DFT results

We ran ωB97X-D3(BJ) on the transition state of the gas-phase reaction CH3CH2SH + cyclo[OSiH2OSiH2OSiH2] → CH3CH2SSiH2OSiH2OSiH2OH (singlet path; second reactant: a molecular model of a siloxane ring of three Si; surface modeled: silica) and found that its d(Si–S) of the forming bond is 2.41 Å and its Mayer's bond order for the nascent silicon-sulfur bond is 0.73.

We ran ωB97X-D3(BJ) on the transition state of the gas-phase reaction CH3CH2SH + Si(NH2)4 → NH3 + Si(NH2)3(SCH2CH3) (singlet path; second reactant: a molecular model of an amino group; surface modeled: silicon nitride) and found that its d(Si–S) of the forming bond is 2.95 Å and its Mayer's bond order for the nascent silicon-sulfur bond is 0.36.

We ran ωB97X-D3(BJ) on the product complex of the gas-phase reaction CH3CH2SH + SiF(OSiH3)3 → HF + Si(OSiH3)3(SCH2CH3) (singlet; second reactant: a molecular model of a fluoride; surface modeled: silica) and found that its r(Si–S) for the bond made in the reaction is 2.13 Å and its MBO(Si–S) for the bond formed during the reaction is 1.07.